When KRbSn2SO2 (#12) is calculated with HSE06 (remark: doubtful: the cell and its end members may not have kept one structure), the alloy formation enthalpy from the R-3m parent compounds KRbSn2O3 and KRbSn2S3 is 11.87 meV atom⁻¹.